DFT results

r2SCAN+rVV10 predicts that RhMn3Te8 (space group R-3m) has a magnetization M of 0.74 Bohr magnetons per atom.
vdW-DF gives ZrTiMoO6 (space group P1) a magnetization M of 0.22 Bohr magnetons per atom.